Simulation summary

1. BeMgTe$_{4}$Zn$_{2}$ (P3m1, No. 156): HISS calculated smallest direct gap 2.964 eV, hole mass (harmonic mean over directions) 0.359 m_e
2. (110)-oriented AuZn$_{2}$Zr surface (Fm$\bar{3}$m, No. 225), 9.0-Å-thick slab: HSE06 (remark: doubtful) density of states within about 0.2 eV of the Fermi level 0.388 states/eV per atom
3. Rb2Sb2Al2O7 (P-3m1), (10-11) surface, 12.7 Å film: MVS calculated band gap 2.68 eV
4. ordered Bi$_{2}$Sn$_{0.5}$Si$_{0.5}$O$_{5}$ (Cm, No. 8): PBEsol (remark: doubtful: the cell and its end members may not have kept one structure) energy of mixing from Bi2SiO5 and Bi2SnO5 in the Cmc21 structure 6.521 meV/atom
5. AgCl$_{6}$Na$_{2}$Sb (R3, No. 146), neutral Sb-site vacancy (V$_{\mathrm{Sb}}$), periodic cell with 40 atoms: optB88-vdW calculated widest gap near the Fermi level 2.260 eV, calculated gap between filled and empty levels 0.000 eV
6. Zn3Mo2O9 (P21/m), Bi substituting for Mo (site 2 of 2), 1 in 4: vdW-DF2 net spin moment of the cell 1 μB, largest spin moment on one atom 0.176 μB
7. InS$_{2}$Sc (P6$_{3}$/mmc, No. 194): PET-OMat-S (machine-learned potential) volume 22.8 Å³ per atom
8. (001)-oriented MnTa$_{2}$W surface (Pmma, No. 51), 8.8-Å-thick slab: PBEsol surface energy 3.23 J/m²